Calculated properties

bare Ir(111) slab, O atom (bonded to S) of intact adsorbed SO2, surface concentration Γ = 0.98 nm⁻² by r²SCAN+rVV10 -> O-S bond distance 1.44 Å, Δz above the uppermost heavy atom of the adsorbate-free surface 3.1 Å
hydroxyl-covered monoclinic ZrO2(-111) with a bridging OH density of 4.5 × 10¹⁴ cm⁻², O atom (in CH3O3S; bonded to S, and to Zr of the surface; one of 2 alike) of reacted MeSO3H (split into CH3O3S (on Zr) and H (on O)), surface concentration Γ = 0.75 nm⁻² by r²SCAN+rVV10 (remark: other products may be lower) -> O-S bond distance 1.47 Å, r(O_ads–Zr_surf) 2.36 Å, Δz above the uppermost heavy atom of the adsorbate-free surface 0.7 Å
amorphous SiO2 with a surface OH density of 4.1 nm⁻², O atom (in O2S; bonded to S) of reacted SO2 (inserted into a surface Si-O bond), surface concentration Γ = 0.69 nm⁻² by r²SCAN+rVV10 (remark: one small patch, and a learned potential made the glass; the surface is metastable, as it has a lower form; other products may be lower) -> O-S bond distance 1.45 Å, Δz above the uppermost heavy atom of the adsorbate-free surface 0.6 Å
amorphous HfO2 with a surface OH density of 6.7 nm⁻², O atom (in CH3O3S; bonded to S, and to Hf of the surface; one of 2 alike) of reacted MeSO3H (split into CH3O3S (on Hf) and H (on O)), surface concentration Γ = 0.84 nm⁻² by r²SCAN+rVV10 (remark: one small patch, and a learned potential made the glass; other products may be lower) -> O-S bond distance 1.48 Å, r(O_ads–Hf_surf) 2.54 Å, Δz above the uppermost heavy atom of the adsorbate-free surface -1.9 Å